Calculations on CuKS3Th (Cmcm) with DFT (PBEsol) (remark: doubtful) yield a hole effective mass (harmonic mean over directions) of 0.930 m_0.